Computed values

When AgBiF₄ in I4₁/amd is calculated with vdW-DF, the lowest Γ-point phonon frequency excluding acoustic modes (imaginary reported as negative) is 50.35 cm^-1.
When La3Zn2Si in P4/mmm is calculated with GGA-PBEsol, the lowest Γ-point phonon frequency excluding acoustic modes (imaginary reported as negative) is 40.61 cm^-1.
We ran r²SCAN on Fe5NiGa2 in I4/mmm (-3% biaxial strain in the (100) plane) and found that its lowest Γ-point phonon frequency excluding acoustic modes (imaginary reported as negative) is 107.9 cm^-1.
When Ba₄MgTe₅ in R3̄m is calculated with r²SCAN, the lowest Γ-point phonon frequency excluding acoustic modes (imaginary reported as negative) is 32.39 cm^-1.
We ran GGA-PBEsol on LaZr₂Ni in P4/mmm and found that its lowest Γ-point phonon frequency excluding acoustic modes (imaginary reported as negative) is 58.61 cm^-1.
When ordered GaP₀.₂As₀.₈ in I4̄m2 (-0.8% biaxial strain in the (001) plane) is calculated with HSE, the lowest Γ-point phonon frequency excluding acoustic modes (imaginary reported as negative) is 64.84 cm^-1.
When CsCdP in P4/nmm is calculated with PET-OMat-S+D3(BJ) (machine-learned potential), the lowest Γ-point phonon frequency excluding acoustic modes (imaginary reported as negative) is 60.73 cm^-1, the average lattice thermal conductivity at 300 K is 2.128 W/(m K), the phonon thermal conductivity perpendicular to the c-axis at 300 K is 2.716 W/(m K), the lattice thermal conductivity parallel to c (300 K) is 0.952 W/(m K) and the mean phonon thermal conductivity κ_ph at 300 K, excluding phonon-isotope scattering is 2.149 W/(m K).
When Pt₃Cu in I4/mmm (on the lattice of Co3Cu) is calculated with EAM (force field), the lowest Γ-point phonon frequency excluding acoustic modes (imaginary reported as negative) is 125.1 cm^-1.
We ran WC on CsSr₂F₅ in I4/mmm and found that its lowest Γ-point phonon frequency excluding acoustic modes (imaginary reported as negative) is -65.29 cm^-1.
We ran PET-MAD-S 1.6 (machine-learned potential) on YPb₂ in Cmcm (+0.75% biaxial strain in the (100) plane) and found that its lowest Γ-point phonon frequency excluding acoustic modes (imaginary reported as negative) is 29.51 cm^-1.
We ran rev-vdW-DF2 on ordered Sr₀.₅Ca₀.₅I₂ in P2/m (-1% biaxial strain in the (100) plane) and found that its lowest Γ-point phonon frequency excluding acoustic modes (imaginary reported as negative) is 36.29 cm^-1.
We ran MACE-MPA-0 (machine-learned potential) on Ga3AlBi3As in Pm and found that its lowest Γ-point phonon frequency excluding acoustic modes (imaginary reported as negative) is 38.58 cm^-1.
When lonsdaleite (carbon) in P6₃/mmc is calculated with GFN1-xTB (tight binding), the lowest Γ-point phonon frequency excluding acoustic modes (imaginary reported as negative) is 522.2 cm^-1.
When 27R-silicon carbide in R3m (-1.5% uniaxial strain along [1-100]) is calculated with non-SCC DFTB (tight binding), the lowest Γ-point phonon frequency excluding acoustic modes (imaginary reported as negative) is 103.5 cm^-1.
We ran rVV10 on CsScS₂ in P6₃/mmc (-1.5% uniaxial strain along [1-100]) and found that its lowest Γ-point phonon frequency excluding acoustic modes (imaginary reported as negative) is 49.26 cm^-1.
When fluorine in Fmmm (at 1 GPa) is calculated with HSE06+D3, the lowest Γ-point phonon frequency excluding acoustic modes (imaginary reported as negative) is -56.42 cm^-1.